DFT results

Task: estimate the DFT-PBEsol result for tetragonal Zr₂RuGe₂ in No. 127 (+0.5% uniaxial strain parallel to [110]).
Answer: density of states N(E) averaged over approximately EF ± 0.2 eV 0.348 states/eV per atom, strain energy 0.365 meV/atom and σ_uniaxial (tensile > 0) 1.310 GPa

Q: What does DFT (LDA) give for cubic Rb₃CrTe₄ in No. 217?
A: The density of states N(E) averaged over approximately EF ± 0.2 eV is 0.544 states/eV per atom, the spin polarisation in the vicinity of the Fermi level is 99.61 % and the largest atomic spin magnetic moment is 1.378 μB.

Q: What does DFT-PBEsol give for orthorhombic AlMo₃ in No. 71?
A: The density of states N(E) averaged over approximately EF ± 0.2 eV is 0.746 states/eV per atom and the Fermi-surface average of vF is 3.796 10⁵ m/s.

Task: estimate the mBEEF result for Rh2Pd3 in R-3m (+1.6% uniaxial strain along [1-100]).
Answer: density of states N(E) averaged over approximately EF ± 0.2 eV 1.543 states/eV per atom

Q: What does DFT-r2SCAN give for Y2Ni3 in Cmce (on the lattice of Sc2Ni3)?
A: The density of states N(E) averaged over approximately EF ± 0.2 eV is 0.525 states/eV per atom, the arithmetic mean of the Voigt and Reuss shear moduli is 43.45 GPa, the Young's modulus E in the Hill approximation is 120.8 GPa, the VRH Poisson's ratio is 0.391, the isotropic aggregate VP is 5.546 km s⁻¹ and the isotropic aggregate VS is 2.350 km s⁻¹.

Task: estimate the rev-vdW-DF2 result for monoclinic Zr₂VS₄Te₂ in No. 8 (+4.5% [010]/[001] shear strain).
Answer: density of states N(E) averaged over approximately EF ± 0.2 eV 0.492 states/eV per atom, spin polarisation in the vicinity of the Fermi level 72.26 %, largest atomic spin magnetic moment 1.160 μB, strain energy 4.394 meV/atom and σ_shear 1.274 GPa

Q: What does DFT-PBEsol give for hexagonal BaRu₃Cu₂ in No. 191?
A: The density of states N(E) averaged over approximately EF ± 0.2 eV is 1.164 states/eV per atom, the arithmetic mean of the Voigt and Reuss shear moduli is 42.45 GPa, the Young's modulus E in the Hill approximation is 116.5 GPa, the elastic constant C11 is 201.6 GPa, the elastic constant C12 is 158.5 GPa and the elastic constant C13 is 101.5 GPa.

Q: What does BEEF-vdW give for cubic NiZn₇ in No. 225?
A: The density of states N(E) averaged over approximately EF ± 0.2 eV is 0.328 states/eV per atom.

Task: estimate the WC result for tetragonal Ti₂Nb₂AgCu₅ in No. 99.
Answer: density of states N(E) averaged over approximately EF ± 0.2 eV 0.760 states/eV per atom, spin polarisation in the vicinity of the Fermi level -0.99 % and largest atomic spin magnetic moment 0.220 μB

Task: estimate the WC result for tetragonal Ir₄Mg₃Si in No. 139.
Answer: density of states N(E) averaged over approximately EF ± 0.2 eV 0.347 states/eV per atom

Q: What does DFT-PBEsol give for orthorhombic TaRh₂B₄ in No. 71?
A: The density of states N(E) averaged over approximately EF ± 0.2 eV is 0.213 states/eV per atom, the arithmetic mean of the Voigt and Reuss shear moduli is 171.2 GPa, the Young's modulus E in the Hill approximation is 436.2 GPa, the VRH Poisson's ratio is 0.274, the isotropic aggregate VP is 7.098 km s⁻¹ and the isotropic aggregate VS is 3.963 km s⁻¹.

Task: estimate the HSE12s result for Mg2Y3 in P4/mmm.
Answer: density of states N(E) averaged over approximately EF ± 0.2 eV 0.949 states/eV per atom